First-principles data

[Boltzmann equation in r2SCAN+rVV10] MgSi2H2Br2 (space group R-3m), temperature: 300: direction-averaged lattice contribution to the thermal conductivity at 300 K from Boltzmann transport theory at the r2SCAN level = 4.43 W m⁻¹ K⁻¹, r2SCAN+vdW average phonon linewidth-to-frequency ratio at 300 K = 4.3 %, Wigner coherence term as a fraction of the total lattice thermal conductivity at 300 K (r2SCAN, Boltzmann transport) = 6.00 %
[Boltzmann equation in r2SCAN+rVV10] sulvanite-type copper tantalum telluride, temperature: 300: direction-averaged lattice contribution to the thermal conductivity at 300 K from Boltzmann transport theory at the r2SCAN level = 5.04 W m⁻¹ K⁻¹, 300 K lattice thermal conductivity (LTC) in the lowest-κ direction from r2SCAN Boltzmann transport calculations = 5.04 W m⁻¹ K⁻¹, max-to-min anisotropy ratio of the phonon thermal conductivity at 300 K from r²SCAN BTE calculations = 1.00, mean phonon Γ/ω at 300 K (r2SCAN BTE) = 1.05 %, Wigner coherence term as a fraction of the total lattice thermal conductivity at 300 K (r2SCAN, Boltzmann transport) = 1.01 %
[Boltzmann equation in r2SCAN] zircon-type yttrium arsenate (space group I41/amd, no. 141), temperature: 300: direction-averaged lattice contribution to the thermal conductivity at 300 K from Boltzmann transport theory at the r2SCAN level = 13.41 W m⁻¹ K⁻¹, 300 K lattice thermal conductivity (LTC) in the lowest-κ direction from r2SCAN Boltzmann transport calculations = 11.12 W m⁻¹ K⁻¹, max-to-min anisotropy ratio of the phonon thermal conductivity at 300 K from r²SCAN BTE calculations = 1.62, mean phonon Γ/ω at 300 K (r2SCAN BTE) = 1.21 %, Wigner coherence term as a fraction of the total lattice thermal conductivity at 300 K (r2SCAN, Boltzmann transport) = 3.25 %
[Boltzmann equation in r2SCAN+rVV10] MgCd2As2 (space group P42/nmc, no. 137), temperature: 300: direction-averaged lattice contribution to the thermal conductivity at 300 K from Boltzmann transport theory at the r2SCAN level = 1.12 W m⁻¹ K⁻¹, 300 K lattice thermal conductivity (LTC) in the lowest-κ direction from r2SCAN Boltzmann transport calculations = 1.11 W m⁻¹ K⁻¹, max-to-min anisotropy ratio of the phonon thermal conductivity at 300 K from r²SCAN BTE calculations = 1.02, r2SCAN+vdW average phonon linewidth-to-frequency ratio at 300 K = 3.5 %, relative coherence contribution to the lattice thermal conductivity at 300 K (dispersion-corrected r2SCAN) = 21 %
[Boltzmann equation in r2SCAN] PbHf(BO3)2 (space group R-3, no. 148), temperature: 300: direction-averaged lattice contribution to the thermal conductivity at 300 K from Boltzmann transport theory at the r2SCAN level = 2.53 W m⁻¹ K⁻¹, 300 K lattice thermal conductivity (LTC) in the lowest-κ direction from r2SCAN Boltzmann transport calculations = 1.89 W m⁻¹ K⁻¹, max-to-min anisotropy ratio of the phonon thermal conductivity at 300 K from r²SCAN BTE calculations = 1.50, r2SCAN average phonon linewidth-to-frequency ratio at 300 K = 3.1 %, Wigner coherence term as a fraction of the total lattice thermal conductivity at 300 K (r2SCAN, Boltzmann transport) = 11.69 %
[Boltzmann equation in r2SCAN] KBa2GaO4 (space group Pnma, no. 62), temperature: 300: direction-averaged lattice contribution to the thermal conductivity at 300 K from Boltzmann transport theory at the r2SCAN level = 1.44 W m⁻¹ K⁻¹, 300 K lattice thermal conductivity (LTC) in the lowest-κ direction from r2SCAN Boltzmann transport calculations = 1.34 W m⁻¹ K⁻¹, max-to-min anisotropy ratio of the phonon thermal conductivity at 300 K from r²SCAN BTE calculations = 1.14, r2SCAN average phonon linewidth-to-frequency ratio at 300 K = 4.9 %
[Boltzmann equation in r2SCAN] CuBe3AlO5 (space group R3m, no. 160), temperature: 300: direction-averaged lattice contribution to the thermal conductivity at 300 K from Boltzmann transport theory at the r2SCAN level = 89.72 W m⁻¹ K⁻¹, 300 K lattice thermal conductivity (LTC) in the lowest-κ direction from r2SCAN Boltzmann transport calculations = 36.48 W m⁻¹ K⁻¹, max-to-min anisotropy ratio of the phonon thermal conductivity at 300 K from r²SCAN BTE calculations = 3.19, mean phonon Γ/ω at 300 K (r2SCAN BTE) = 0.49 %, Wigner coherence term as a fraction of the total lattice thermal conductivity at 300 K (r2SCAN, Boltzmann transport) = 0.20 %
[Boltzmann equation in r2SCAN] AlSi2C2N (space group R3m, no. 160), temperature: 300: direction-averaged lattice contribution to the thermal conductivity at 300 K from Boltzmann transport theory at the r2SCAN level = 283.04 W m⁻¹ K⁻¹, lattice thermal conductivity along the least conductive direction at 300 K (r2SCAN) = 213 W m⁻¹ K⁻¹, max-to-min anisotropy ratio of the phonon thermal conductivity at 300 K from r²SCAN BTE calculations = 1.49, mean phonon Γ/ω at 300 K (r2SCAN BTE) = 0.16 %, Wigner coherence term as a fraction of the total lattice thermal conductivity at 300 K (r2SCAN, Boltzmann transport) = 0.04 %
[Boltzmann equation in r2SCAN+rVV10] TlInSeS (space group R3m), temperature: 300: direction-averaged lattice contribution to the thermal conductivity at 300 K from Boltzmann transport theory at the r2SCAN level = 1.06 W m⁻¹ K⁻¹, 300 K lattice thermal conductivity (LTC) in the lowest-κ direction from r2SCAN Boltzmann transport calculations = 0.85 W m⁻¹ K⁻¹, max-to-min anisotropy ratio of the phonon thermal conductivity at 300 K from r²SCAN BTE calculations = 1.37, mean phonon Γ/ω at 300 K (r2SCAN BTE) = 5.61 %, Wigner coherence term as a fraction of the total lattice thermal conductivity at 300 K (r2SCAN, Boltzmann transport) = 11.99 %
[Boltzmann equation in r2SCAN] ZnInSbTe (space group Pca21, no. 29), temperature: 300: direction-averaged lattice contribution to the thermal conductivity at 300 K from Boltzmann transport theory at the r2SCAN level = 6.64 W m⁻¹ K⁻¹, 300 K lattice thermal conductivity (LTC) in the lowest-κ direction from r2SCAN Boltzmann transport calculations = 6.41 W m⁻¹ K⁻¹, max-to-min anisotropy ratio of the phonon thermal conductivity at 300 K from r²SCAN BTE calculations = 1.10, mean phonon Γ/ω at 300 K (r2SCAN BTE) = 1.10 %, Wigner coherence term as a fraction of the total lattice thermal conductivity at 300 K (r2SCAN, Boltzmann transport) = 1.75 %
[Boltzmann equation in r2SCAN+rVV10] CdAsP (space group Pna21, no. 33), temperature: 300: direction-averaged lattice contribution to the thermal conductivity at 300 K from Boltzmann transport theory at the r2SCAN level = 5.90 W m⁻¹ K⁻¹, 300 K lattice thermal conductivity (LTC) in the lowest-κ direction from r2SCAN Boltzmann transport calculations = 5.28 W m⁻¹ K⁻¹, max-to-min anisotropy ratio of the phonon thermal conductivity at 300 K from r²SCAN BTE calculations = 1.19, mean phonon Γ/ω at 300 K (r2SCAN BTE) = 1.23 %, Wigner coherence term as a fraction of the total lattice thermal conductivity at 300 K (r2SCAN, Boltzmann transport) = 0.99 %
[Boltzmann equation in r2SCAN] ZnSiSb2 (space group I-42d), temperature: 300: direction-averaged lattice contribution to the thermal conductivity at 300 K from Boltzmann transport theory at the r2SCAN level = 20.55 W m⁻¹ K⁻¹, 300 K lattice thermal conductivity (LTC) in the lowest-κ direction from r2SCAN Boltzmann transport calculations = 19.80 W m⁻¹ K⁻¹, max-to-min anisotropy ratio of the phonon thermal conductivity at 300 K from r²SCAN BTE calculations = 1.06, mean phonon Γ/ω at 300 K (r2SCAN BTE) = 0.53 %, Wigner coherence term as a fraction of the total lattice thermal conductivity at 300 K (r2SCAN, Boltzmann transport) = 0.64 %
[Boltzmann equation in r2SCAN] BaSr3In6Ga2Ge15 (space group R3, no. 146), temperature: 300: direction-averaged lattice contribution to the thermal conductivity at 300 K from Boltzmann transport theory at the r2SCAN level = 0.40 W m⁻¹ K⁻¹, 300 K lattice thermal conductivity (LTC) in the lowest-κ direction from r2SCAN Boltzmann transport calculations = 0.40 W m⁻¹ K⁻¹, max-to-min anisotropy ratio of the phonon thermal conductivity at 300 K from r²SCAN BTE calculations = 1.01, mean phonon Γ/ω at 300 K (r2SCAN BTE) = 3.88 %, Wigner coherence term as a fraction of the total lattice thermal conductivity at 300 K (r2SCAN, Boltzmann transport) = 50.33 %
[Boltzmann equation in r2SCAN] neodymium heptatantalate (NdTa7O19) (space group P1, no. 1), temperature: 300: direction-averaged lattice contribution to the thermal conductivity at 300 K from Boltzmann transport theory at the r2SCAN level = 3.34 W m⁻¹ K⁻¹, lattice thermal conductivity along the least conductive direction at 300 K (r2SCAN) = 1.65 W m⁻¹ K⁻¹, κL,max/κL,min (r2SCAN, 300 K) = 3.7, r2SCAN average phonon linewidth-to-frequency ratio at 300 K = 4.4 %, Wigner coherence term as a fraction of the total lattice thermal conductivity at 300 K (r2SCAN, Boltzmann transport) = 24.22 %
[Boltzmann equation in r2SCAN+rVV10] PbSn2Te3 (space group Cmc21), temperature: 300: direction-averaged lattice contribution to the thermal conductivity at 300 K from Boltzmann transport theory at the r2SCAN level = 0.80 W m⁻¹ K⁻¹, 300 K lattice thermal conductivity (LTC) in the lowest-κ direction from r2SCAN Boltzmann transport calculations = 0.50 W m⁻¹ K⁻¹, max-to-min anisotropy ratio of the phonon thermal conductivity at 300 K from r²SCAN BTE calculations = 1.98, mean phonon Γ/ω at 300 K (r2SCAN BTE) = 3.14 %, Wigner coherence term as a fraction of the total lattice thermal conductivity at 300 K (r2SCAN, Boltzmann transport) = 17.44 %
[Boltzmann equation in r2SCAN] CuGaSi2As4 (space group I-42m), temperature: 300: direction-averaged lattice contribution to the thermal conductivity at 300 K from Boltzmann transport theory at the r2SCAN level = 31.19 W m⁻¹ K⁻¹, 300 K lattice thermal conductivity (LTC) in the lowest-κ direction from r2SCAN Boltzmann transport calculations = 25.00 W m⁻¹ K⁻¹, max-to-min anisotropy ratio of the phonon thermal conductivity at 300 K from r²SCAN BTE calculations = 1.37, mean phonon Γ/ω at 300 K (r2SCAN BTE) = 0.46 %, Wigner coherence term as a fraction of the total lattice thermal conductivity at 300 K (r2SCAN, Boltzmann transport) = 0.35 %
[Boltzmann equation in r2SCAN+rVV10] BaBe8As2P4 (space group Immm), temperature: 300 (remark: without scattering by electrons): direction-averaged lattice contribution to the thermal conductivity at 300 K from Boltzmann transport theory at the r2SCAN level = 8.83 W m⁻¹ K⁻¹, lattice thermal conductivity along the least conductive direction at 300 K (dispersion-corrected r2SCAN) = 2.84 W m⁻¹ K⁻¹, ratio of the largest to the smallest principal lattice thermal conductivity at 300 K in r2SCAN with van der Waals interactions = 4.2
[Boltzmann equation in r2SCAN] ZnGa2SiN4 (space group I-42m, no. 121), temperature: 300, grain: 20: direction-averaged lattice contribution to the thermal conductivity at 300 K from Boltzmann transport theory at the r2SCAN level = 74.06 W m⁻¹ K⁻¹, 300 K lattice thermal conductivity (LTC) in the lowest-κ direction from r2SCAN Boltzmann transport calculations = 73.78 W m⁻¹ K⁻¹, max-to-min anisotropy ratio of the phonon thermal conductivity at 300 K from r²SCAN BTE calculations = 1.01, mean phonon Γ/ω at 300 K (r2SCAN BTE) = 0.49 %, Wigner coherence term as a fraction of the total lattice thermal conductivity at 300 K (r2SCAN, Boltzmann transport) = 0.19 %, r²SCAN κl,avg at T = 300 K and grain size d = 20 nm = 8 W m⁻¹ K⁻¹
[Boltzmann equation in r2SCAN] Pd2TiO6 (space group C2/m), temperature: 300: direction-averaged lattice contribution to the thermal conductivity at 300 K from Boltzmann transport theory at the r2SCAN level = 4.17 W m⁻¹ K⁻¹, r2SCAN average phonon linewidth-to-frequency ratio at 300 K = 7.6 %, Wigner coherence term as a fraction of the total lattice thermal conductivity at 300 K (r2SCAN, Boltzmann transport) = 21.91 %
[Boltzmann equation in r2SCAN] LaY3Rh3PtSbTe3 (space group Amm2, no. 38), temperature: 300: direction-averaged lattice contribution to the thermal conductivity at 300 K from Boltzmann transport theory at the r2SCAN level = 1.71 W m⁻¹ K⁻¹, 300 K lattice thermal conductivity (LTC) in the lowest-κ direction from r2SCAN Boltzmann transport calculations = 1.49 W m⁻¹ K⁻¹, max-to-min anisotropy ratio of the phonon thermal conductivity at 300 K from r²SCAN BTE calculations = 1.35, mean phonon Γ/ω at 300 K (r2SCAN BTE) = 1.40 %, Wigner coherence term as a fraction of the total lattice thermal conductivity at 300 K (r2SCAN, Boltzmann transport) = 8.30 %
[Boltzmann equation in r2SCAN+rVV10] ordered Ga0.25Al0.75Sb (space group P-43m, no. 215), temperature: 300: direction-averaged lattice contribution to the thermal conductivity at 300 K from Boltzmann transport theory at the r2SCAN level = 41.29 W m⁻¹ K⁻¹, 300 K lattice thermal conductivity (LTC) in the lowest-κ direction from r2SCAN Boltzmann transport calculations = 41.29 W m⁻¹ K⁻¹, max-to-min anisotropy ratio of the phonon thermal conductivity at 300 K from r²SCAN BTE calculations = 1.00, r2SCAN+vdW average phonon linewidth-to-frequency ratio at 300 K = 0.3 %, Wigner coherence term as a fraction of the total lattice thermal conductivity at 300 K (r2SCAN, Boltzmann transport) = 0.39 %
[Boltzmann equation in r2SCAN] PbLaBi3Si3O13 (space group P63, no. 173), temperature: 300: direction-averaged lattice contribution to the thermal conductivity at 300 K from Boltzmann transport theory at the r2SCAN level = 1.00 W m⁻¹ K⁻¹, 300 K lattice thermal conductivity (LTC) in the lowest-κ direction from r2SCAN Boltzmann transport calculations = 0.88 W m⁻¹ K⁻¹, max-to-min anisotropy ratio of the phonon thermal conductivity at 300 K from r²SCAN BTE calculations = 1.19, r2SCAN average phonon linewidth-to-frequency ratio at 300 K = 6.3 %, off-diagonal share of κ_lat at 300 K with the r2SCAN meta-GGA = 57 %
[Boltzmann equation in r2SCAN] α-BiBO, temperature: 300: direction-averaged lattice contribution to the thermal conductivity at 300 K from Boltzmann transport theory at the r2SCAN level = 4.38 W m⁻¹ K⁻¹, lattice thermal conductivity along the least conductive direction at 300 K (r2SCAN) = 1.81 W m⁻¹ K⁻¹, κL,max/κL,min (r2SCAN, 300 K) = 4.5, r2SCAN average phonon linewidth-to-frequency ratio at 300 K = 4.3 %, Wigner coherence term as a fraction of the total lattice thermal conductivity at 300 K (r2SCAN, Boltzmann transport) = 6.13 %
[Boltzmann equation in r2SCAN] CuBO2 (space group I-4m2), temperature: 300: direction-averaged lattice contribution to the thermal conductivity at 300 K from Boltzmann transport theory at the r2SCAN level = 99.29 W m⁻¹ K⁻¹, lattice thermal conductivity along the least conductive direction at 300 K (r2SCAN) = 59.5 W m⁻¹ K⁻¹, max-to-min anisotropy ratio of the phonon thermal conductivity at 300 K from r²SCAN BTE calculations = 2.00, mean phonon Γ/ω at 300 K (r2SCAN BTE) = 0.65 %, Wigner coherence term as a fraction of the total lattice thermal conductivity at 300 K (r2SCAN, Boltzmann transport) = 0.31 %